Simulation summary

gaseous Fe(CO)3(py) (name: tricarbonyl(pyridine)iron) was studied in binary-encounter-Bethe (BEB) theory on Hartree-Fock orbitals with an ωB97M-V threshold (remark: not checked against measurements), where its total electron-impact ionization cross section at 50 eV equals 19.2 Å², its total electron-impact ionization cross section at 70 eV equals 21.4 Å², its total electron-impact ionization cross section at 100 eV equals 21.7 Å², its total electron-impact ionization cross section at 200 eV equals 18.5 Å², its total electron-impact ionization cross section at 500 eV equals 11.5 Å² and its total electron-impact ionization cross section at 1000 eV equals 7.19 Å². gaseous Cu(PF3) (name: (trifluorophosphine)copper) was studied in binary-encounter-Bethe (BEB) theory on G0W0 levels//ωB97X-D3(BJ) (remark: not checked against measurements), where its total electron-impact ionization cross section at 50 eV equals 9.06 Å², its total electron-impact ionization cross section at 70 eV equals 10.1 Å², its total electron-impact ionization cross section at 100 eV equals 10.5 Å², its total electron-impact ionization cross section at 200 eV equals 9.53 Å², its total electron-impact ionization cross section at 500 eV equals 6.51 Å² and its total electron-impact ionization cross section at 1000 eV equals 4.25 Å². Within binary-encounter-Bethe (BEB) theory on Hartree-Fock orbitals with an ωB97M-V threshold, gaseous V(NHMe)4 (name: tetrakis(methylamido)vanadium) (remark: not checked against measurements) is found to have a total electron-impact ionization cross section at 50 eV of 22.7 Å², a total electron-impact ionization cross section at 70 eV of 24.3 Å², a total electron-impact ionization cross section at 100 eV of 24.0 Å², a total electron-impact ionization cross section at 200 eV of 19.4 Å², a total electron-impact ionization cross section at 500 eV of 11.6 Å² and a total electron-impact ionization cross section at 1000 eV of 7.08 Å². gaseous Pt(MeCp) (name: (methylcyclopentadienyl)platinum) was studied in binary-encounter-Bethe (BEB) theory on G0W0 levels//ωB97X-D3(BJ) (remark: not checked against measurements), where its total electron-impact ionization cross section at 50 eV equals 24.3 Å², its total electron-impact ionization cross section at 70 eV equals 25.0 Å², its total electron-impact ionization cross section at 100 eV equals 24.0 Å², its total electron-impact ionization cross section at 200 eV equals 18.8 Å², its total electron-impact ionization cross section at 500 eV equals 10.9 Å² and its total electron-impact ionization cross section at 1000 eV equals 6.62 Å². Within binary-encounter-Bethe (BEB) theory on G0W0 levels//ωB97X-D3(BJ), gaseous Mo(C2Me2)(CO)5 (name: (2-butyne)pentacarbonylmolybdenum) (remark: not checked against measurements) is found to have a total electron-impact ionization cross section at 50 eV of 29.3 Å², a total electron-impact ionization cross section at 70 eV of 31.6 Å², a total electron-impact ionization cross section at 100 eV of 31.4 Å², a total electron-impact ionization cross section at 200 eV of 25.8 Å², a total electron-impact ionization cross section at 500 eV of 15.6 Å² and a total electron-impact ionization cross section at 1000 eV of 9.55 Å². Within binary-encounter-Bethe (BEB) theory on G0W0 levels//ωB97X-D3(BJ), gaseous W(OH)2 (name: dihydroxotungsten) (remark: not checked against measurements; a ground state's spin is unsure) is found to have a total electron-impact ionization cross section at 50 eV of 10.5 Å², a total electron-impact ionization cross section at 70 eV of 10.9 Å², a total electron-impact ionization cross section at 100 eV of 10.5 Å², a total electron-impact ionization cross section at 200 eV of 8.38 Å², a total electron-impact ionization cross section at 500 eV of 4.99 Å² and a total electron-impact ionization cross section at 1000 eV of 3.05 Å². Within binary-encounter-Bethe (BEB) theory on G0W0 levels//ωB97X-D3(BJ), gaseous Ir(PF3)4 (name: tetrakis(trifluorophosphine)iridium) (remark: not checked against measurements) is found to have a total electron-impact ionization cross section at 50 eV of 24.3 Å², a total electron-impact ionization cross section at 70 eV of 28.0 Å², a total electron-impact ionization cross section at 100 eV of 29.3 Å², a total electron-impact ionization cross section at 200 eV of 26.1 Å², a total electron-impact ionization cross section at 500 eV of 16.9 Å² and a total electron-impact ionization cross section at 1000 eV of 10.7 Å². Within binary-encounter-Bethe (BEB) theory on G0W0 levels//ωB97X-D3(BJ), gaseous ZnMe(OPh) (name: methyl(phenoxo)zinc) (remark: not checked against measurements) is found to have a total electron-impact ionization cross section at 50 eV of 20.2 Å², a total electron-impact ionization cross section at 70 eV of 21.5 Å², a total electron-impact ionization cross section at 100 eV of 21.3 Å², a total electron-impact ionization cross section at 200 eV of 17.5 Å², a total electron-impact ionization cross section at 500 eV of 10.7 Å² and a total electron-impact ionization cross section at 1000 eV of 6.69 Å².